Simulation summary

MgCd3Sn2O8 (Pm) by WC (remark: doubtful) -> hole effective mass (harmonic mean over directions) 2.589 mₑ
CdGeBr4 (C2/m) by r2SCAN+rVV10 (remark: doubtful) -> hole effective mass (harmonic mean over directions) 1.258 mₑ
HgAlGaSe2 (C2/m) by AM05 -> hole effective mass (harmonic mean over directions) 0.338 mₑ
cubic BaPo (Fm-3m, #225) by SCAN+rVV10 -> hole effective mass (harmonic mean over directions) 0.333 mₑ
monoclinic Hg4O8STe (P2, #3) by DFT (PBEsol) -> hole effective mass (harmonic mean over directions) 0.561 mₑ
monoclinic BrCl2Pt (C2/c, #15) by r2SCAN meta-GGA (remark: doubtful) -> hole effective mass (harmonic mean over directions) 1.201 mₑ
monoclinic ordered Cs0.5Rb1.5PdSe2 (Cm, #8) by DFT (PBEsol) -> hole effective mass (harmonic mean over directions) 1.233 mₑ, isotropic shear modulus μ (Hill approximation) 13.16 GPa, modulus of elasticity (Hill average) 34.32 GPa, frequency of the highest optical mode at Γ in the computed cell 235.1 1/cm, enthalpy of mixing ΔH_mix from the Immm end members Rb2PdSe2 and Cs2PdSe2 3.605 meV per atom, VRH Poisson's ratio 0.304
Mo2SSe2Te (C2/m) by DFT-LDA -> hole effective mass (harmonic mean over directions) 1.349 mₑ